First-principles data

DFT-PBE gives In₂AlGa₅O₁₂ (indium aluminum gallium oxide) (P1) an average nearest-neighbor distance around Al (CN = 4) of 1.952 Å.
DFT-PBEsol predicts that AlAsGa₃P₃ (Amm2) has an average nearest-neighbor distance around Al (CN = 4) of 2.382 Å.
DFT-PBEsol predicts that Al₃AsInP₂Sb (Pmm2) has an average nearest-neighbor distance around Al (CN = 4) of 2.482 Å.
DFT-PBE gives In8AlGaP2As8 (Pm) an average nearest-neighbor distance around Al (CN = 4) of 2.548 Å and an average nearest-neighbor distance around Ga (CN = 4) of 2.564 Å.
DFT-r2SCAN gives AlIn₃Ga₂As₆ (aluminum indium gallium arsenide) (P1) an average nearest-neighbor distance around Al (CN = 4) of 2.474 Å.
DFT-r2SCAN gives AlAsGa₃InSb₄ (Cm) an average nearest-neighbor distance around Al (CN = 4) of 2.604 Å and an average nearest-neighbor distance around In (CN = 4) of 2.796 Å.
DFT-PBE gives AlIn₂N₃ (aluminum indium nitride) (Cmc2₁) an average nearest-neighbor distance around Al (CN = 4) of 1.913 Å.
DFT-r2SCAN gives CdAlGaS4 (C2) an average nearest-neighbor distance around Al (CN = 4) of 2.256 Å.
DFT-PBEsol predicts that In3AlGa2P3As3 (Cm) has an average nearest-neighbor distance around Al (CN = 4) of 2.447 Å and an average nearest-neighbor distance around Ga (CN = 4) of 2.446 Å.
DFT-PBEsol gives Al₂As₂GaP (Imm2) an average nearest-neighbor distance around Al (CN = 4) of 2.430 Å.
DFT-PBE predicts that monoclinic AlGaO₃ has an average nearest-neighbor distance around Al (CN = 4) of 1.905 Å and an average nearest-neighbor distance around Ga (CN = 4) of 1.864 Å.
DFT-PBEsol gives InGaAl2O6 (Cm) an average nearest-neighbor distance around Al (CN = 4) of 1.785 Å.